DFT results

CuFeSeS [I-4m2, tetragonal] by r2SCAN → density 4.72 g/cm³, energy above competing phases 18 meV/atom, cohesive energy 3.96 eV/atom
LiPt2Zn [P4/mmm, tetragonal] by r2SCAN → density 14.43 g/cm³, energy above competing phases 34 meV/atom, cohesive energy 4.21 eV/atom, states at Fermi level 0.27 per eV per atom
GdReO4Br2 [I-4m2, tetragonal] by r2SCAN → density 5.13 g/cm³, cohesive energy 5.35 eV/atom
TiCu [Pmma] by PBE → density 6.38 g/cm³, cohesive energy 4.49 eV/atom, states at Fermi level 0.72 per eV per atom; vs experimental value: TiCu (amorphous): density = 6.25 g/cm³
TlHg2AsBr2 [I-42d, tetragonal] by r2SCAN+rVV10 → density 7.52 g/cm³, energy above competing phases 109 meV/atom, cohesive energy 2.05 eV/atom
Fe3O4 [Imma, orthorhombic] by r2SCAN+U → density 5.11 g/cm³; vs experimental value: Fe3O4 (Fd-3m): density = 5.2 g/cm³ (293 K)
U5O13 [Pbcm, orthorhombic] by r2SCAN+U → density 8.29 g/cm³, energy above competing phases -6 meV/atom; vs experimental value: U5O13 (orthorhombic): density = 8.38 g/cm³
RbCrF5 [P4/m] by r2SCAN+U → density 3.35 g/cm³, energy above competing phases 17 meV/atom
BiCdO3 [R3, rhombohedral], no spin by r2SCAN+D4 → density 8.60 g/cm³
GeH2Br2 [C2/c, monoclinic] by r2SCAN+D4 → density 3.24 g/cm³, energy above competing phases 26 meV/atom
Mg3CdS4 [Pmmm, orthorhombic] by r2SCAN+rVV10 → density 3.57 g/cm³, energy above competing phases 28 meV/atom, cohesive energy 3.83 eV/atom
Sc(OH)2Br [P42212] by r2SCAN+rVV10 → density 3.40 g/cm³, energy above competing phases 39 meV/atom, cohesive energy 4.73 eV/atom
KFe2O4 [P-1] by r2SCAN+U+rVV10 → density 3.75 g/cm³, energy above competing phases 64 meV/atom
CaReO3 [Cmcm, orthorhombic] by r2SCAN → density 6.60 g/cm³, cohesive energy 5.99 eV/atom
SrCrO4 [P6222, hexagonal] by r2SCAN → density 3.07 g/cm³, energy above competing phases 31 meV/atom, cohesive energy 5.30 eV/atom; vs experimental value: SrCrO4 (P21/c): density = 3.9 g/cm³
Cs4CoO2I2 [Immm] by r2SCAN+rVV10 → density 4.07 g/cm³, energy above competing phases 104 meV/atom, cohesive energy 3.32 eV/atom
Mn7O12 [P-1, triclinic] by r2SCAN+U → density 4.62 g/cm³, energy above competing phases 27 meV/atom
NaBeAsO4 [Cc, monoclinic] by r2SCAN → density 3.43 g/cm³, energy above competing phases 10 meV/atom, cohesive energy 4.80 eV/atom
Sr-åkermanite (Sr2MgSi2O7) [P-421m] by r2SCAN → density 3.68 g/cm³, energy above competing phases -18 meV/atom, cohesive energy 6.12 eV/atom
Zr3Cr4Ge4 [I4/mmm] by r2SCAN → density 6.88 g/cm³, cohesive energy 4.71 eV/atom, states at Fermi level 0.406 per eV per atom
GdAu6Si2 [P4/mmm, tetragonal] by PBE → density 13.89 g/cm³, energy above competing phases 10 meV/atom, cohesive energy 3.81 eV/atom, states at Fermi level 0.39 per eV per atom
Cr3Re2 [I4/mmm, tetragonal] by PBE → density 13.53 g/cm³, energy above competing phases 38 meV/atom, cohesive energy 5.57 eV/atom, states at Fermi level 1.12 per eV per atom
AcOI [P4/nmm, tetragonal] by r2SCAN+rVV10 → density 7.36 g/cm³, energy above competing phases -191 meV/atom, cohesive energy 5.82 eV/atom
post-perovskite CaSnO3 by r2SCAN → density 5.64 g/cm³, energy above competing phases 33 meV/atom, cohesive energy 5.24 eV/atom; vs experimental value: CaSnO3 (perovskite type, Pnma): density = 5.572 g/cm³ (X-ray cell volume)
NbCo2Be [Fm-3m, cubic] by r2SCAN → density 7.67 g/cm³, cohesive energy 5.10 eV/atom, states at Fermi level 0.266 per eV per atom
stishovite (SiO2) by PBE → density 4.13 g/cm³, energy above competing phases 198 meV/atom, cohesive energy 6.19 eV/atom; vs experimental value: density = 4.287 g/cm³ (stishovite), cohesive energy = 1809.7 kJ/mol, or 6.252 eV per atom (stishovite, 298 K, enthalpy of atomisation from thermochemical data)
NaMnV2S6 [C2/m, monoclinic] by r2SCAN → density 3.04 g/cm³, energy above competing phases 4 meV/atom, cohesive energy 4.23 eV/atom
LaMgSb [I4/mmm] by PBE → density 5.57 g/cm³, energy above competing phases 23 meV/atom, cohesive energy 3.64 eV/atom, states at Fermi level 0.43 per eV per atom
B3 MgS by r2SCAN → density 2.06 g/cm³; vs experimental value: MgS (cubic, Fm-3m): density = 2.68 g/cm³ (theoretical density)
Cr4CN3 [P-6m2, hexagonal] by PBE → density 6.72 g/cm³, energy above competing phases -1 meV/atom, cohesive energy 5.44 eV/atom, states at Fermi level 0.72 per eV per atom
Co4O(PO4)2Cl [C2, monoclinic] by r2SCAN+U → density 4.06 g/cm³, energy above competing phases 28 meV/atom
Ta3BN [Pnma, orthorhombic] by PBE → density 14.88 g/cm³, energy above competing phases 37 meV/atom, cohesive energy 8.03 eV/atom, states at Fermi level 0.39 per eV per atom